Calculated properties

Q: What does PBEsol on HSE06 geometries give for N on O's site in Si2N2O [Cmc21] (charge +1, spin 1, about Cs symmetry, nucleus: Si with 1 O at 1.62 Å and 3 N at 1.71 to 1.74 Å, 3.57 Å from the atom with the most spin, mean of 2 alike) (remark: HSE06, which gave the structure, may spread the hole too far; the isotropic part lacks core polarization)?
A: The isotropic ²⁹Si hyperfine coupling a is 2.19 MHz and the axial ²⁹Si hyperfine coupling b (A∥ = a + 2b) is -0.21 MHz.

Task: estimate the DFT-HSE06 result for interstitial N in diamond cubic Si [Fd-3m] (charge 0, spin 1/2, about Cs symmetry, nucleus: Si with 4 Si at 2.36 to 2.45 Å, 5.66 Å from the atom with the most spin) (remark: the isotropic part lacks core polarization).
Answer: isotropic ²⁹Si hyperfine coupling a -90.3 MHz and axial ²⁹Si hyperfine coupling b (A∥ = a + 2b) -6.58 MHz

Task: estimate the DFT-HSE06 result for a tantalum interstitial defect in beta-trisilicon tetranitride (charge -2, spin 1/2, about C1 symmetry, nucleus: Si with 4 N at 1.78 to 1.83 Å, 2.58 Å from the atom with the most spin) (remark: a lower, rearranged state exists; the isotropic part lacks core polarization).
Answer: isotropic ²⁹Si hyperfine coupling a 15.6 MHz and axial ²⁹Si hyperfine coupling b (A∥ = a + 2b) -0.67 MHz

Q: What does DFT-HSE06 give for tin at the silicon position neighboring a missing oxygen atom in alpha-quartz silicon(IV) oxide (charge -1, spin 1/2, about C1 symmetry, nucleus: Si with 3 O at 1.63 to 1.64 Å, 2.7 Å from the atom with the most spin) (remark: the isotropic part lacks core polarization)?
A: The isotropic ²⁹Si hyperfine coupling a is -816 MHz and the axial ²⁹Si hyperfine coupling b (A∥ = a + 2b) is -30.9 MHz.

Task: estimate the PBEsol on HSE06 geometries result for oxygen at the carbon position neighboring a missing carbon atom in 4H-carborundum [P6_3mc] (4H polytype, charge -1, spin 1/2, on the hexagonal site of C and the quasi-cubic site of C, about Cs symmetry, nucleus: Si with 3 C at 1.89 to 1.94 Å and 1 Si at 2.30 Å, 2.3 Å from the atom with the most spin) (remark: the isotropic part lacks core polarization).
Answer: isotropic ²⁹Si hyperfine coupling a 11.9 MHz and axial ²⁹Si hyperfine coupling b (A∥ = a + 2b) 0.88 MHz